First-principles data

| compound | case | theory | remark | EA [eV] |
|---|---|---|---|---|
| ordered TiSe0.75Te1.25 | isolated sheet, constrained to the Zr4Se3Te5 lattice | r2SCAN+rVV10 | doubtful | 5.1 |
| GeBiSbTe4 | isolated sheet, both in-plane lattice constants changed by +3.6% | HSE06 | doubtful | 5.4 |
| WMo2S6 | isolated sheet | rev-vdW-DF2 | - | 4.3 |
| PbI2 (lead(II) iodide) | isolated sheet, both in-plane lattice constants changed by +0.5% | WC | - | 3.9 |
| CdSnSeTe | isolated sheet | WC | doubtful | 4.6 |
| ordered SnSe0.5Te0.5 | isolated sheet | LAK | doubtful: it relaxed to a cell whose proportions differ from the given one's by over 8% | 3.1 |
| TiSn2Se6 | isolated sheet | r2SCAN | - | 5.7 |
| WS2 | sheet, -0.5% biaxial strain in its plane | r2SCAN | - | 3.9 |
| ZrSe3 (zirconium triselenide) | isolated sheet, both in-plane lattice constants changed by +1.2% | r2SCAN | - | 4.7 |
| Hg6TeS3Se2 | isolated sheet, both in-plane lattice constants changed by +2.4% | PBEsol | doubtful | 5.0 |
| ordered As2S1.5Te1.5 | isolated sheet, both in-plane lattice constants changed by -1.5% | HSE06@PBE | doubtful | 4.8 |
| WMoO6 | sheet, +2% biaxial strain in its plane | PBEsol | doubtful: the cell isn't fully relaxed | 7.5 |